Simulation summary

Formula, Symmetry, Case, Functional, Remark, E_f [eV]
Sc₂AsSe, P4/mmm, "neutral As_{Sc} defect (next to 4 As and 2 Se), supercell size: 32 atoms, reference: pure elements", LDA, doubtful: it includes the strain energy of another functional's geometry, 4.39
ordered Ba₀.₅Sr₀.₅Te, R3m, "neutral Ba_{Sr} defect, supercell size: 28 atoms, reference: pure elements", SevenNet-l3i5 (machine-learned potential), -, -0.09